Relaxed structures from a DFT study of interstitial B near the interface of HfO2/SiO2 on Si(001) (model 2)

They can include metastable forms and reference structures, such as a clean host or a free molecule. Learned potentials proposed many of the starting structures, and made any amorphous part.

A periodic cell (BH4Hf33O130Si122, charge +2, net moment 1 μB), relaxed in HSE06:
290
Lattice="10.8885 0 0 0 10.8885 0 -0.2638 -0.329 39.0348" pbc="T T T"
O 7.944 7.999 0.228
O 2.73 8.06 0.282
O 2.645 2.583 0.367
Si 9.009 9.194 0.589
Si 7.329 1.642 0.662
Si 1.624 6.909 0.65
Si 1.558 1.436 0.78
Si 8.947 3.447 0.761
Si 6.837 6.922 0.772
Si 3.824 9.19 0.776
Si 3.712 3.715 0.855
Si 10.755 8.041 1.773
Si 5.443 2.53 1.884
Si 10.75 2.542 1.99
Si 8.012 5.247 1.953
Si 2.589 5.321 2.111
Si 5.344 8.06 2.141
Si 2.652 10.73 2.067
Si 8.071 10.774 2.059
Si 9.448 6.647 3.233
Si 4.074 1.208 3.336
Si 1.2 9.347 3.293
Si 9.499 1.153 3.411
Si 1.181 3.946 3.377
Si 6.674 3.921 3.352
Si 4.003 6.633 3.439
Si 6.686 9.456 3.436
Si 2.644 2.577 4.654
Si 8.078 2.555 4.68
Si 10.74 5.319 4.708
Si 2.583 8.013 4.686
Si 8.095 8.01 4.651
Si 10.819 10.68 4.749
Si 5.344 5.251 4.754
Si 5.329 10.767 4.792
Si 1.308 1.192 6.034
Si 6.73 6.645 6.034
Si 6.727 1.229 6.085
Si 3.968 3.909 6.088
Si 9.407 3.926 6.056
Si 1.248 6.649 6.056
Si 9.43 9.338 6.078
Si 3.944 9.362 6.068
Si 5.362 2.571 7.436
Si 10.809 2.552 7.37
Si 2.606 5.29 7.414
Si 8.058 5.285 7.414
Si 5.335 7.987 7.384
Si 10.793 7.987 7.43
Si 2.616 10.726 7.433
Si 8.065 10.721 7.415
Si 9.444 1.202 8.745
Si 6.698 9.336 8.748
Si 4.003 1.187 8.758
Si 1.256 3.912 8.755
Si 6.715 3.941 8.798
Si 3.977 6.643 8.775
Si 9.426 6.625 8.769
Si 1.254 9.355 8.786
Si 2.647 2.56 10.084
Si 8.125 2.587 10.124
Si 5.333 5.287 10.142
Si 10.767 5.252 10.113
Si 8.063 7.981 10.112
Si 5.347 10.696 10.095
Si 10.742 10.691 10.112
Si 2.625 8.008 10.151
Si 1.253 1.184 11.366
Si 6.751 1.168 11.383
Si 3.998 3.893 11.484
Si 1.217 6.617 11.454
Si 6.718 6.634 11.49
Si 9.386 9.332 11.507
Si 4.008 9.373 11.507
Si 9.462 3.937 11.562
Si 0.01 2.514 12.809
Si 5.43 2.489 12.751
Si 2.585 5.263 12.784
Si 8.023 10.734 12.831
Si 2.57 10.765 12.758
Si 8.028 5.284 12.915
Si 10.729 7.936 12.851
Si 5.415 8.029 12.856
Si 3.958 1.242 14.078
Si 9.484 1.168 14.106
Si 4.001 6.614 14.069
Si 1.246 9.35 14.09
Si 1.357 3.845 14.232
Si 6.712 3.8 14.229
Si 9.328 6.676 14.337
Si 6.658 9.467 14.308
Si 4.946 4.887 15.3
Si 2.811 8.157 15.335
Si 3.381 3.108 15.406
Si 10.506 4.912 15.366
Si 10.636 10.524 15.433
Si 8.361 2.64 15.52
Si 4.868 10.523 15.513
Si 8.278 8.443 15.673
O 9.398 3.84 15.902
O 3.864 9.283 15.891
O 9.515 9.456 16.013
H 0.391 0.268 16.619
O 2.116 7.424 16.619
H 5.241 5.239 16.719
O 0.372 5.347 16.726
O 8.037 1.858 16.927
O 5.064 0.369 16.974
O 3.802 2.696 16.981
O 7.578 8.283 17.182
Si 1.173 6.473 17.48
Si 4.649 1.656 17.87
O 0.04 7.414 18.161
Si 7.597 1.416 18.411
O 2.075 5.612 18.531
O 7.598 10.664 18.527
O 6.077 2.013 18.602
Si 7.571 9.057 18.597
O 3.582 1.443 19.113
O 3.914 7.347 19.077
O 4.105 9.886 19.384
O 8.636 1.987 19.535
O 6.314 8.514 19.511
O 8.832 8.484 19.492
Si 10.351 7.877 19.564
Si 3.049 6.121 19.683
Si 4.74 8.49 19.85
Si 3.629 0.287 20.195
O 4.119 5.07 20.249
O 0.54 8.759 20.319
O 10.005 6.545 20.497
O 10.49 3.707 20.59
O 6.725 5.763 20.703
Si 9.647 2.309 20.771
O 2.02 6.536 20.904
O 2.234 -0.159 20.953
O 10.72 1.06 20.965
Si 5.387 5.051 21.242
O 4.594 0.642 21.432
O 4.235 8.322 21.412
Hf 8.227 6.722 21.518
O 5.585 3.514 21.667
Hf 1.978 8.472 21.67
Hf 0.207 5.203 21.763
O 7.005 10.485 21.834
Si 1.009 0.492 21.895
O 8.803 2.351 22.176
O 9.066 8.669 22.3
Si 5.639 0.193 22.528
O 9.113 5.439 22.648
O 6.783 7.899 22.568
Si 7.624 9.296 22.741
O 0.7 9.971 22.696
O 5.053 5.692 22.771
O 1.605 1.565 22.905
O 0.566 7.288 22.962
O -0.056 3.785 23.141
O 2.047 4.955 23.116
O 5.974 1.456 23.511
O 2.893 8.127 23.5
Hf 5.365 3.563 23.59
Hf 4.899 7.704 23.568
O 5.282 9.922 23.635
Hf 9.066 3.275 23.875
Hf 10.399 8.768 23.939
Hf 1.587 3.149 24.109
O 7.895 9.85 24.247
O 3.668 2.827 24.339
O 7.17 3.951 24.282
Hf 1.977 6.485 24.422
O 8.978 7.623 24.919
O -0.162 2.363 25.211
O 3.822 6.539 25.182
O 6.151 7.488 25.236
Hf 6.598 0.379 25.254
O 8.229 1.82 25.26
O 0.666 5.195 25.377
O -0.042 10.18 25.377
O 0.677 7.775 25.603
O 5.23 4.361 25.896
O 9.105 4.416 25.923
O 2.003 3.278 26.142
Hf 9.971 6.274 26.077
O 5.815 1.938 26.244
Hf 9.771 0.792 26.268
Hf 7.578 8.558 26.307
Hf 3.897 2.745 26.439
Hf 7.169 3.547 26.38
O 5.64 10 26.423
O 8.156 10.506 26.608
Hf 5.22 6.299 26.703
Hf 0.207 3.649 27.007
Hf 1.083 9.313 27.02
O 3.311 0.975 27.232
O 2.989 8.898 27.326
O 9.102 7.635 27.41
O 6.907 5.226 27.498
O 9.738 2.232 27.712
O 6.405 7.755 27.782
O 0.052 -0.036 27.87
O -0.182 5.524 27.855
Hf 4.485 10.217 28.113
O 3.857 6.223 28.216
O 7.317 2.809 28.346
O 3.787 3.495 28.34
O 1.101 2.663 28.538
O 0.823 8.048 28.554
O 6.483 10.142 29.053
Hf 2.855 1.785 29.204
Hf 9.993 7.075 29.213
Hf 2.779 7.692 29.244
O 4.74 1.013 29.272
Hf 10.545 1.32 29.438
Hf 7.197 4.577 29.434
O 2.58 10.454 29.389
Hf 6.678 1.254 29.569
O 4.488 8.64 29.569
O 8.931 5.43 29.767
Hf 6.434 8.177 29.785
Hf 4.099 4.767 29.936
O 5.924 6.056 29.941
O 8.671 0.716 29.951
O 8.588 8.342 30.057
O 5.683 3.337 30.214
O 2.679 6.026 30.475
O 1.402 1.322 30.573
O -0.19 10.279 30.758
O 2.954 3.213 30.875
O -0.101 6.525 30.989
O 10.475 2.911 31.058
O 2.082 8.323 31.152
Hf 8.79 10.061 31.253
Hf 1.825 10.291 31.251
O 7.85 3.914 31.436
O 6.691 1.295 31.531
Hf 9.787 4.794 31.573
O 6.841 9.237 31.654
Hf 1.363 2.763 32.049
O 3.592 -0.006 32.072
Hf 6.244 3.087 32.134
O 4.919 4.765 32.152
Hf 1.603 6.616 32.254
O 0.852 4.657 32.468
O 5.488 7.398 32.542
O 1.162 0.746 32.956
Si 4.777 6.056 33.141
Si 6.272 8.71 33.086
O 8.934 10.321 33.222
O 9.035 5.39 33.285
O 3.235 6.341 33.371
Si 4.254 0.081 33.503
O 5.083 1.55 33.626
O 0.583 7.612 33.609
O 5.265 9.769 33.798
O 7.473 8.435 34.133
O 1.651 2.626 34.426
O 6.316 3.261 34.407
O 5.696 5.774 34.442
Si 1.65 0.929 34.487
Si 8.595 9.551 34.62
O 3.121 0.275 34.652
B 5.576 2.147 34.733
Si 9.313 5.148 34.841
O 10.262 3.829 34.968
Si 0.057 7.659 35.125
O 9.944 8.922 35.253
Si 6.388 4.673 35.355
O 10.032 6.384 35.534
Si 0.848 3.583 35.578
O 7.93 4.885 35.643
O 0.721 0.426 35.673
O 1.659 4.927 35.805
O 7.911 10.425 35.809
O 1.341 7.557 36.121
O 5.48 4.388 36.605
Si 1.921 6.198 36.816
O 0.725 2.677 36.892
O 3.536 6.236 36.985
Si 0.205 1.143 37.057
O 9.496 1.098 37.101
Si 8.328 -0.012 37.329
Si 4.636 5.271 37.691
O 7.096 0.699 38.117
O 1.115 5.909 38.189
O 8.958 9.645 38.178
O 0.831 0.469 38.359
H 9.055 3.506 38.407
O 3.893 4.141 38.518
O 5.726 6.127 38.479
H 4.19 9.443 38.595

A periodic cell (BH4Hf33O130Si122, charge +1), relaxed in HSE06:
290
Lattice="10.8885 0 0 0 10.8885 0 -0.2638 -0.329 39.0348" pbc="T T T"
O 7.886 8.013 0.222
O 2.667 8.124 0.311
O 2.61 2.605 0.407
Si 8.941 9.218 0.571
Si 7.287 1.681 0.67
Si 6.768 6.925 0.721
Si 1.563 6.969 0.659
Si 1.525 1.461 0.817
Si 8.913 3.48 0.762
Si 3.68 3.753 0.839
Si 3.782 9.236 0.783
Si 10.698 8.089 1.779
Si 5.406 2.573 1.887
Si 7.967 5.282 1.938
Si 10.711 2.578 2.001
Si 2.552 5.362 2.092
Si 5.308 8.081 2.119
Si 2.626 10.766 2.098
Si 8.03 10.805 2.057
Si 9.404 6.68 3.226
Si 4.052 1.248 3.347
Si 1.161 9.38 3.3
Si 9.464 1.18 3.411
Si 1.155 3.985 3.372
Si 6.644 3.957 3.35
Si 3.968 6.665 3.426
Si 6.65 9.477 3.424
Si 8.063 8.043 4.648
Si 2.618 2.617 4.654
Si 8.049 2.588 4.676
Si 5.314 5.289 4.747
Si 10.711 5.356 4.699
Si 2.554 8.043 4.681
Si 10.79 10.718 4.753
Si 5.307 10.795 4.789
Si 1.286 1.229 6.032
Si 9.385 3.958 6.048
Si 1.224 6.681 6.05
Si 6.704 6.678 6.03
Si 6.705 1.257 6.082
Si 3.946 3.946 6.085
Si 3.919 9.393 6.061
Si 9.405 9.37 6.074
Si 5.343 2.605 7.429
Si 10.79 2.589 7.367
Si 2.586 5.326 7.411
Si 8.039 5.319 7.405
Si 5.315 8.022 7.38
Si 10.776 8.023 7.423
Si 2.598 10.76 7.426
Si 8.048 10.755 7.412
Si 3.989 1.218 8.749
Si 9.43 1.235 8.741
Si 6.683 9.369 8.742
Si 1.242 3.945 8.751
Si 6.702 3.972 8.791
Si 3.962 6.677 8.77
Si 9.415 6.655 8.757
Si 1.24 9.39 8.781
Si 2.637 2.592 10.076
Si 8.116 2.622 10.12
Si 5.323 5.321 10.133
Si 10.756 5.286 10.107
Si 2.614 8.043 10.146
Si 8.059 8.015 10.098
Si 5.338 10.733 10.087
Si 10.735 10.73 10.109
Si 1.246 1.222 11.366
Si 6.745 1.201 11.377
Si 1.21 6.648 11.447
Si 3.991 3.922 11.474
Si 6.724 6.663 11.472
Si 4.002 9.408 11.497
Si 9.381 9.365 11.497
Si 9.457 3.969 11.559
Si 5.428 2.525 12.745
Si 2.567 -0.087 12.752
Si 0.012 2.558 12.815
Si 2.582 5.292 12.773
Si 10.726 7.971 12.841
Si 5.429 8.065 12.825
Si 8.025 10.771 12.822
Si 8.027 5.315 12.909
Si 4.027 6.64 14.023
Si 9.487 1.201 14.103
Si 3.959 1.277 14.071
Si 1.249 9.378 14.08
Si 6.715 3.829 14.227
Si 1.365 3.887 14.247
Si 9.334 6.704 14.328
Si 6.665 9.496 14.29
Si 4.949 4.924 15.29
Si 2.84 8.177 15.282
Si 3.393 3.137 15.411
Si 10.512 4.955 15.384
Si 10.642 10.553 15.425
Si 8.367 2.671 15.523
Si 4.879 10.552 15.493
Si 8.284 8.469 15.653
O 9.401 3.876 15.893
O 3.873 9.311 15.857
O 9.515 9.489 15.995
O 2.189 7.372 16.535
H 0.394 0.295 16.613
H 5.243 5.294 16.704
O 0.338 5.399 16.762
O 8.056 1.899 16.934
O 5.081 0.39 16.953
O 3.823 2.717 16.978
O 7.591 8.299 17.162
Si 1.226 6.505 17.457
Si 4.661 1.665 17.866
O 0.166 7.557 18.09
Si 7.614 1.435 18.415
O 2.132 5.642 18.494
O 7.64 10.68 18.492
O 6.089 2.017 18.596
Si 7.612 9.078 18.575
O 4.045 7.31 19.041
O 3.597 1.43 19.099
O 4.127 9.875 19.36
Si 10.445 7.913 19.514
O 6.379 8.55 19.523
O 8.877 8.468 19.455
O 8.629 1.985 19.558
Si 3.115 6.127 19.659
Si 4.791 8.49 19.837
Si 3.666 0.278 20.189
O 4.13 5.03 20.244
O 10.094 6.543 20.345
O 0.568 8.824 20.314
O 6.697 5.803 20.617
O 10.474 3.64 20.675
Si 9.658 2.231 20.803
O 2.103 6.614 20.843
O 10.74 0.981 20.882
O 2.284 -0.144 20.973
Si 5.417 5.046 21.224
Hf 8.222 6.865 21.272
O 4.655 0.637 21.401
O 4.28 8.343 21.387
O 5.666 3.526 21.678
Hf 2.029 8.479 21.654
Hf 0.093 5.213 21.793
Si 1.013 0.483 21.877
O 7.051 10.526 21.874
O 8.861 2.164 22.229
O 9.093 8.732 22.262
O 9.087 5.662 22.444
Si 5.663 0.203 22.543
O 6.803 7.921 22.492
O 5.076 5.693 22.749
Si 7.645 9.299 22.745
O 0.744 9.979 22.716
O 1.504 1.636 22.856
O 0.618 7.285 22.893
O 1.944 4.932 23.017
O 10.641 3.904 23.313
O 5.948 1.451 23.547
Hf 4.944 7.687 23.545
O 2.939 8.108 23.468
Hf 5.402 3.565 23.609
O 5.297 9.917 23.631
Hf 10.431 8.712 23.89
Hf 9.041 2.982 23.998
Hf 1.505 3.184 24.114
O 3.616 2.973 24.299
O 7.238 3.841 24.312
O 7.872 9.759 24.287
Hf 2.026 6.456 24.364
O 9.061 7.463 24.805
O 10.645 2.189 25.244
O 3.85 6.524 25.159
O 6.188 7.466 25.184
Hf 6.511 0.289 25.324
O 8.163 1.686 25.434
O 0.822 5.083 25.379
O -0.157 10.052 25.417
O 0.726 7.675 25.524
O 5.268 4.388 25.824
O 9.131 4.291 25.965
Hf 10.069 6.124 25.999
O 1.917 3.03 26.131
O 5.741 1.953 26.186
Hf 7.757 8.412 26.174
Hf 9.722 0.647 26.424
Hf 3.877 2.823 26.402
Hf 7.141 3.491 26.437
O 5.428 10.079 26.462
Hf 5.25 6.315 26.708
O 8.091 10.346 26.657
Hf 1 9.186 27.042
Hf 0.179 3.487 27.061
O 9.245 7.493 27.296
O 2.91 9.033 27.331
O 3.373 1.14 27.405
O 6.849 5.139 27.558
O 6.567 7.734 27.662
O -0.133 5.383 27.809
O 0.069 -0.137 27.93
O 9.741 2.114 27.855
O 3.811 3.734 28.228
O 3.927 6.415 28.228
Hf 4.431 10.323 28.204
O 7.229 2.698 28.414
O 1.112 2.625 28.618
O 0.836 7.915 28.577
O 6.517 10.27 29.034
Hf 10.052 6.866 29.182
Hf 3.011 2.131 29.256
Hf 2.771 7.98 29.383
O 4.707 1.04 29.489
Hf 7.166 4.479 29.537
O 4.669 8.646 29.515
O 2.657 10.145 29.544
Hf 6.593 8.182 29.634
Hf 6.689 1.225 29.739
Hf 10.681 1.328 29.654
O 8.983 5.206 29.774
O 8.796 8.342 29.839
Hf 4.145 5.074 29.902
O 6.082 6.163 29.936
O 8.676 0.688 30.221
O 5.524 3.462 30.267
O 2.72 6.264 30.529
O 1.741 1.385 30.675
O 2.889 3.604 30.727
O 0.013 10.435 30.82
O -0.187 6.426 31.024
O 10.59 2.797 31.158
Hf 9.05 9.909 31.245
O 1.969 8.408 31.305
O 7.727 3.705 31.443
O 7.141 8.956 31.536
Hf 2.072 10.37 31.459
Hf 9.744 4.619 31.643
O 6.224 1.17 31.767
O 4.945 5.121 32.13
O 3.909 -0.195 32.185
Hf 1.675 2.879 32.182
Hf 5.889 3.272 32.346
Hf 1.498 6.65 32.284
O 0.837 4.662 32.508
O 5.226 7.764 32.671
Si 5.372 0.114 32.771
Si 6.333 8.902 32.968
O 1.399 0.754 33.086
O 3.704 2.62 33.119
Si 4.658 6.331 33.212
O 8.937 10.31 33.195
O 8.993 5.295 33.327
O 3.089 6.421 33.43
O 0.458 7.715 33.586
O 5.259 1.128 34.057
B 4.007 1.702 34.097
O 6.391 3.673 34.162
O 7.363 8.573 34.181
O 1.144 2.767 34.438
Si 1.574 1.169 34.628
O 5.494 6.095 34.554
Si 8.549 9.633 34.633
Si 9.105 5.268 34.932
O 3.137 1.21 35.024
Si -0.022 7.749 35.113
Si 6.242 4.848 35.244
O 9.89 9.026 35.297
O 9.919 3.931 35.358
O 9.934 6.502 35.502
O 0.705 0.44 35.748
Si 0.566 3.678 35.711
O 7.708 5.282 35.721
O 7.878 10.537 35.804
O 1.468 4.98 35.853
O 1.266 7.623 36.11
O 5.33 4.421 36.486
Si 1.808 6.257 36.816
O 0.665 2.702 36.988
O 3.416 6.26 37.017
Si 0.171 1.159 37.123
O 9.465 1.129 37.19
Si 8.272 0.042 37.333
Si 4.56 5.272 37.618
O 7.04 0.735 38.141
O 1.005 6.003 38.207
O 8.873 9.668 38.169
O 0.798 0.466 38.42
H 9.025 3.541 38.413
O 5.654 6.116 38.446
O 3.857 4.142 38.497
H 4.138 9.496 38.602

A periodic cell (BH4Hf33O130Si122, charge +1), relaxed in HSE06:
290
Lattice="10.8885 0 0 0 10.8885 0 -0.2638 -0.329 39.0348" pbc="T T T"
O 7.927 7.97 0.236
O 2.705 8.069 0.32
O 2.639 2.564 0.417
Si 8.991 9.163 0.594
Si 7.34 1.623 0.659
Si 1.606 6.911 0.674
Si 6.807 6.882 0.732
Si 1.552 1.42 0.821
Si 8.95 3.431 0.764
Si 3.814 9.189 0.788
Si 3.71 3.702 0.869
Si 10.74 8.033 1.795
Si 5.448 2.514 1.884
Si 8.002 5.233 1.942
Si 10.743 2.534 2.012
Si 2.585 5.313 2.119
Si 5.341 8.038 2.125
Si 2.654 10.72 2.099
Si 8.068 10.756 2.064
Si 9.434 6.632 3.236
Si 4.082 1.203 3.348
Si 6.675 3.909 3.35
Si 1.193 9.338 3.309
Si 9.492 1.139 3.42
Si 1.179 3.942 3.389
Si 4.001 6.627 3.439
Si 6.679 9.437 3.43
Si 8.077 2.548 4.684
Si 2.648 2.574 4.659
Si 10.736 5.315 4.714
Si 2.584 8.005 4.691
Si 8.091 8.002 4.653
Si 5.347 5.246 4.751
Si 10.819 10.677 4.76
Si 5.333 10.754 4.794
Si 1.312 1.191 6.038
Si 6.73 6.64 6.035
Si 6.729 1.221 6.087
Si 3.972 3.909 6.088
Si 9.407 3.92 6.059
Si 1.248 6.645 6.058
Si 9.429 9.333 6.079
Si 3.945 9.357 6.07
Si 5.367 2.571 7.435
Si 10.815 2.553 7.372
Si 2.611 5.29 7.414
Si 8.062 5.284 7.413
Si 5.339 7.986 7.385
Si 10.8 7.989 7.43
Si 2.622 10.726 7.434
Si 8.071 10.72 7.416
Si 9.45 1.204 8.745
Si 6.704 9.337 8.745
Si 4.01 1.188 8.756
Si 1.263 3.914 8.755
Si 6.721 3.942 8.797
Si 3.982 6.645 8.775
Si 9.435 6.625 8.764
Si 1.26 9.36 8.787
Si 2.656 2.564 10.081
Si 8.136 2.593 10.123
Si 5.342 5.292 10.138
Si 10.777 5.257 10.111
Si 2.633 8.013 10.149
Si 8.078 7.987 10.103
Si 5.358 10.703 10.091
Si 10.753 10.701 10.114
Si 1.262 1.198 11.369
Si 6.763 1.175 11.379
Si 1.226 6.623 11.45
Si 4.008 3.897 11.478
Si 6.738 6.639 11.477
Si 9.397 9.339 11.502
Si 4.017 9.382 11.499
Si 9.473 3.944 11.562
Si 5.444 2.499 12.746
Si 0.026 2.534 12.817
Si 2.599 5.271 12.776
Si 10.741 7.947 12.845
Si 5.442 8.043 12.832
Si 8.041 10.748 12.825
Si 2.583 10.777 12.753
Si 8.042 5.294 12.91
Si 4.036 6.623 14.031
Si 9.499 1.182 14.107
Si 3.969 1.258 14.07
Si 1.26 9.36 14.081
Si 6.727 3.811 14.224
Si 1.373 3.871 14.246
Si 9.341 6.688 14.332
Si 6.673 9.482 14.293
Si 4.961 4.904 15.288
Si 2.848 8.162 15.29
Si 3.398 3.124 15.401
Si 10.52 4.94 15.384
Si 10.654 10.534 15.429
Si 8.376 2.657 15.52
Si 4.885 10.539 15.498
Si 8.289 8.457 15.658
O 9.413 3.857 15.893
O 3.884 9.294 15.863
O 9.524 9.471 15.999
O 2.187 7.37 16.545
H 0.408 0.273 16.616
H 5.255 5.267 16.704
O 0.344 5.39 16.761
O 8.053 1.891 16.931
O 5.078 0.381 16.958
O 3.82 2.709 16.969
O 7.588 8.3 17.165
Si 1.216 6.505 17.461
Si 4.657 1.663 17.863
O 0.146 7.553 18.086
Si 7.609 1.44 18.413
O 2.114 5.649 18.51
O 7.634 10.686 18.495
O 6.083 2.021 18.592
Si 7.599 9.085 18.576
O 4.019 7.332 19.048
O 3.588 1.444 19.095
O 4.116 9.893 19.368
Si 10.432 7.925 19.509
O 8.864 8.479 19.458
O 6.363 8.561 19.52
O 8.62 2.002 19.553
Si 3.096 6.147 19.67
Si 4.776 8.506 19.842
Si 3.651 0.298 20.191
O 4.118 5.055 20.252
O 0.557 8.841 20.301
O 10.08 6.563 20.352
O 6.689 5.834 20.62
O 10.459 3.671 20.668
Si 9.646 2.261 20.799
O 10.729 1.013 20.883
O 2.082 6.632 20.855
O 2.266 -0.123 20.972
Si 5.41 5.074 21.224
Hf 8.213 6.892 21.285
O 4.633 0.666 21.405
O 4.267 8.359 21.393
O 5.662 3.554 21.672
Hf 2.005 8.504 21.657
Hf 0.086 5.241 21.791
Si 0.999 0.511 21.877
O 7.03 10.549 21.867
O 8.843 2.199 22.221
O 9.075 8.76 22.264
Si 5.647 0.231 22.54
O 9.079 5.687 22.457
O 6.787 7.948 22.501
O 5.066 5.717 22.75
Si 7.628 9.328 22.747
O 0.724 10.006 22.71
O 1.497 1.66 22.859
O 0.597 7.321 22.9
O 1.931 4.969 23.026
O 10.636 3.922 23.296
O 5.936 1.482 23.54
Hf 4.922 7.715 23.543
O 2.92 8.142 23.471
Hf 5.388 3.596 23.601
O 5.281 9.948 23.633
Hf 10.41 8.751 23.901
Hf 9.025 3.025 23.986
Hf 1.49 3.214 24.108
O 3.601 2.995 24.286
O 7.22 3.878 24.306
O 7.86 9.802 24.284
Hf 1.999 6.494 24.372
O 9.032 7.518 24.822
O 10.629 2.233 25.237
O 3.831 6.549 25.152
O 6.164 7.503 25.191
Hf 6.5 0.324 25.314
O 8.147 1.725 25.418
O 0.781 5.127 25.374
O -0.155 10.105 25.411
O 0.698 7.722 25.532
O 5.252 4.416 25.818
O 9.11 4.333 25.959
Hf 10.037 6.175 26.009
O 1.901 3.087 26.125
O 5.726 1.982 26.177
Hf 7.714 8.458 26.198
Hf 9.705 0.69 26.414
Hf 3.861 2.849 26.38
Hf 7.124 3.516 26.428
O 5.436 10.102 26.463
Hf 5.231 6.348 26.7
O 8.079 10.389 26.658
Hf 0.148 3.538 27.044
Hf 1.007 9.251 27.035
O 9.189 7.525 27.316
O 2.919 9.036 27.287
O 3.346 1.158 27.369
O 6.841 5.181 27.538
O 6.525 7.78 27.688
O 9.701 2.161 27.839
O -0.157 5.431 27.81
O 0.042 -0.086 27.924
O 3.794 3.753 28.205
O 3.899 6.432 28.212
Hf 4.409 10.347 28.192
O 7.2 2.727 28.411
O 0.806 7.958 28.544
O 1.065 2.662 28.598
O 6.483 10.316 29.06
Hf 2.957 2.154 29.213
Hf 10.024 6.924 29.185
Hf 2.745 7.988 29.348
O 4.661 1.077 29.473
Hf 7.157 4.535 29.502
O 4.625 8.678 29.511
O 2.586 10.161 29.464
Hf 10.629 1.367 29.641
Hf 6.552 8.239 29.668
Hf 6.631 1.283 29.765
O 8.97 5.256 29.761
Hf 4.123 5.088 29.873
O 6.062 6.2 29.93
O 8.749 8.377 29.887
O 5.523 3.496 30.233
O 8.619 0.755 30.258
O 2.717 6.29 30.515
O 1.702 1.41 30.644
O 2.847 3.635 30.669
O -0.037 10.478 30.796
O -0.191 6.459 31.014
O 10.566 2.835 31.146
O 1.913 8.424 31.261
Hf 9.007 9.964 31.272
O 7.723 3.778 31.429
Hf 2.043 10.383 31.398
Hf 9.747 4.665 31.629
O 7.071 9.065 31.586
O 6.142 1.286 31.828
O 3.933 10.598 31.979
Hf 1.659 2.906 32.149
O 4.917 5.141 32.107
Hf 5.919 3.365 32.305
Hf 1.503 6.67 32.27
O 0.836 4.686 32.495
O 5.343 7.677 32.742
Si 5.112 0.396 32.832
O 3.675 2.744 33.032
O 1.483 0.757 33.065
Si 6.479 8.749 33.084
Si 4.655 6.297 33.244
O 9.008 10.28 33.232
O 8.999 5.305 33.325
O 3.095 6.473 33.426
O 0.472 7.662 33.616
O 5.908 10.147 33.644
B 4.03 1.696 33.835
O 7.643 8.329 34.131
O 6.346 3.507 34.199
O 1.185 2.746 34.431
Si 1.701 1.173 34.607
O 5.452 5.938 34.581
Si 8.653 9.54 34.648
O 3.293 1.257 34.904
Si 9.12 5.255 34.929
Si 0.027 7.705 35.152
O 9.956 3.921 35.323
Si 6.241 4.71 35.265
O 10.02 9.036 35.348
O 9.924 6.494 35.534
Si 0.591 3.645 35.702
O 7.71 5.187 35.688
O 0.9 0.413 35.755
O 7.893 10.369 35.823
O 1.504 4.937 35.859
O 1.316 7.56 36.137
O 5.378 4.317 36.55
Si 1.86 6.194 36.835
O 0.67 2.667 36.977
O 3.469 6.197 37.019
O 9.536 1.01 37.074
Si 0.242 1.102 37.091
Si 8.337 -0.054 37.317
Si 4.605 5.215 37.645
O 7.127 0.677 38.129
O 1.059 5.934 38.226
O 8.951 9.611 38.198
O 0.823 0.434 38.422
H 9.07 3.476 38.412
O 3.88 4.118 38.542
O 5.7 6.074 38.453
H 4.167 9.449 38.605
